Computed values

Crystal & Space group & Theory & Interband ε_2 averaged over 800–2500 nm \\
\hline
Y8Si3Te3S & R-3m & r²SCAN+rVV10 & 13 \\
titanium ruthenium antimonide (TiRuSb) & Pnma & r2SCAN & 24 \\